First-principles data

PBEsol (partly with r2SCAN force constants) + T-matrix and Boltzmann transport predicts that Li on C's site in 4H-SiC (space group P63mc) (4H polytype, quasi-cubic (k) C site, charge -1, Li relaxed off the site, like an interstitial beside a vacancy, no free-carrier scattering, 1e20 defects/cm³, averaged over directions) (remark: the same calculation in r2SCAN missed its lab check on dopants that give free carriers; from a small supercell, whose images affect the defect strongly) has a lattice thermal conductivity at 300 K (with only the defect's mass change) of 420 W/(m K).
B3LYP-D4/C-PCM with 12 explicit outer waters gives [Y(HPO4)(H2O)7]⁺ dissolved in water (dodecahedral, singlet, ligand bound by 1 phosphoryl O, protonated at phosphoryl O; ligand, in any protonation state: phosphate) a mean bond length from Y to the ligand's phosphoryl O of 2.322 Å, a mean bond length from Y to water of 2.421 Å, a number of hydrogen bonds donated to the outer waters of 9 and a number of hydrogen bonds accepted from the outer waters of 8.
RPBE//rev-vdW-DF2 predicts that Ru(CO) on N/Ru(0001) at an N precoverage of 3.9 atoms/nm² (surface cell area 1.02 nm²) (remark: the same calculation in rev-vdW-DF2 missed its lab check on clean surfaces; the search may have missed a lower arrangement of the layer) has a formation energy (against Ru(s), CH4(g), H2O(g) and H2(g)) of 2.82 eV and a change in adsorption energy from the clean surface (positive if weaker) of 0.29 eV.
DFT-PBEsol predicts that wurtzite GaN with Sc on 41.7% of the cation sites, with the dopants filling adjacent basal planes in turn (stress-free, Ga28Sc20N48 cell) (remark: not checked against measurements) has a longitudinal sound speed along c at open circuit of 7.33 km/s.
r2SCAN (VASP) predicts that C substituting for Si at an extrinsic stacking fault (ESF) on (111) in Si (space group Fd-3m) (q = 0) (remark: not checked against measurements) has a segregation energy (on the site nearest the fault plane, negative if bound) of 0.024 eV, a segregation energy (on the lowest site near the fault, negative if bound) of 0.004 eV and a change in the fault energy per 1% of sites (estimated for a dilute random solution) of -2.0 mJ/m².
PBEsol + Landauer transport predicts that the W2N (fcc metal with ordered N in half of its octahedral holes)(001) / fcc Rh(111) junction (listed from the bottom up, matched at 5:15 surface cells, strained by up to 1.5%, each crystal's close-packed rows turned from the last one's by 4°) (remark: the same calculation in r2SCAN missed its lab check on sharp joins of pure metals; an idealized interface; may not be converged) has a specific resistance of 2.11 fΩ m², a mean electron reflection probability (incident from the lower W2N) of 55.2 %, a mean electron reflection probability (incident from the upper Rh) of 85.1 % and a Landauer conductance per area of 0.3329 ×10¹⁵ S/m².
DFT-HSE06 predicts that a Mo-for-Li substitution in trigonal LiNbO3 (remark: less sure for a partly filled d or f shell; the host's gap is unsure) has a transition level above valence band (+3/+2) of 3.18 eV, a transition level below conduction band (+3/+2) of 2.05 eV, a transition level above valence band (+2/+1) of 4.20 eV, a transition level below conduction band (+2/+1) of 1.03 eV, a transition level above valence band (+1/-1) of 4.30 eV and a transition level below conduction band (+1/-1) of 0.93 eV.
DFT-r2SCAN gives an In atom (neighbours O at 2.16, 2.16, 2.16 and 2.19 Å; H at 1.96 and 2.18 Å; nearest metal Zn at 3.04 Å; 1.96 Å from the defect) at an O vacancy holding two H (charge +1; as two H on metals; the missing O was bonded to 3 In and 1 Zn; nearest metals In at 2.0 Å, Zn at 2.1 Å, In at 2.3 Å, In at 2.5 Å and Zn at 3.6 Å) in amorphous phase of In-Ga-Zn-O with 2:1:2 cation stoichiometry (remark: a learned potential made the glass; the structure isn't a minimum in HSE06; this method's Ga and In couplings were 30 to 70% too small in two measured radicals; the isotropic part lacks core polarization; this form is never the stable one in HSE06) an isotropic ¹¹⁵In hyperfine coupling of -223 MHz, a principal ¹¹⁵In hyperfine value (smallest in size) of -209 MHz, a principal ¹¹⁵In hyperfine value (middle in size) of -228 MHz and a principal ¹¹⁵In hyperfine value (largest in size) of -231 MHz.